formula, case, method, remark, result
"near-interfacial V_O in an amorphous HfO₂/InGa₃Zn₂O₈ bilayer, both layers amorphous", 0.7 Å into the amorphous InGa3Zn2O8 from interface 1, HISS, one site in one model; one charge is only metastable; the glass itself may hold the carrier; a nearby site is lower; a lower state of another sort isn't counted; includes a wider rearrangement of the stack; a lower structure may be missing; the same calculation in HSE06 missed its lab check, thermodynamic charge-state transition energy (+2/+1) measured from the valence band top of amorphous InGa₃Zn₂O₈ 4.43 eV
interstitial oxygen near the interface between amorphous Al₂O₃ and the underlying amorphous InGa₃Zn₂O₈, "2.9 Å into the amorphous Al2O3 from interface 2, bonded to 2 O at charge +2, bonded to 3 Al at charge -2", HISS, one site in one model; the glass itself may hold the carrier; the same calculation in HSE06 missed its lab check, thermodynamic charge-state transition energy (+2/+1) measured from the valence band top of amorphous InGa₃Zn₂O₈ 0.63 eV; thermodynamic charge-state transition energy (0/-2) measured from the valence band top of amorphous InGa₃Zn₂O₈ 2.83 eV